[optB88-vdW//rev-vdW-DF2] decomposition step of surface-bound cyclic C(CH3)CH2CH2CH2CH2CH2 to cyclic C(CH3)CH2CH2CH2CH2CH plus adsorbed H on Mo(110) (remark: not checked against measurements): reaction energy E_rxn, non-interacting separate adsorbates = -0.73 eV
[ωB97M-V//r2SCAN+rVV10] amorphous HfO2 film surface with an areal OH density of 6.7/nm², reaction O-H* + HfCl4 → O-HfCl3* + HCl at a full inhibitor layer of HCOOH (bound by HCOOH + OH* → CHO2* + H2O; 6.7 per nm²), less one molecule per cell,, 1.19 nm² supercell (remark: not checked against measurements; one patch of a glass that a learned potential made; other bonds change too): energy of the separated products relative to the separated reactants = -0.25 eV
[optB88-vdW//rev-vdW-DF2] formation of adsorbed atomic Al and adsorbed N(CH3)2 from Al(N(CH3)2)* on W(110) (remark: this method puts whole depositions too far uphill): reaction energy E_rxn, non-interacting separate adsorbates = -0.09 eV
[r2SCAN+rVV10//rev-vdW-DF2] dissociation of adsorbed CHOH into adsorbed COH and adsorbed H on the Si-terminated (021) surface of C49-TiSi2 (indexed with a < c < b) (remark: not checked against measurements): reaction energy E_rxn, non-interacting separate adsorbates = -0.11 eV